Calculations on the complex formed by nitrogen on the boron site and a substitutional beryllium impurity at the boron site in h-BN (space group P63/mmc, no. 194) (at the measured lattice, charge +1, Cs symmetry, atom: the defect's N, with 3 N as neighbours) with HSE yield a single-atom (Einstein) wavenumber (stiffest axis, with all other atoms held) of 1212 cm-1.

With r²SCAN, we obtain for the complex formed by a substitutional nitrogen impurity at the carbon site and a substitutional boron impurity at the silicon site in 3C-SiC (3C polytype, charge 0, C3v symmetry, atom: the defect's B, with 3 C as neighbours) a single-atom (Einstein) wavenumber (stiffest axis, with all other atoms held) of 731 cm-1, a single-atom (Einstein) wavenumber (middle axis, with all other atoms held) of 729 cm-1 and a single-atom (Einstein) wavenumber (softest axis, with all other atoms held) of 508 cm-1.